Simulation summary

Task: estimate the AM05 result for YAu₂Tl (Fm3̄m).
Answer: density of states within about 0.2 eV of the Fermi level 0.410 states/eV per atom and mean Fermi velocity 8.879 10⁵ m/s

Task: estimate the PBE0@PBE result for a nanosheet of Bi₂InSbSe₆ (remark: doubtful).
Answer: electron affinity 4.50 eV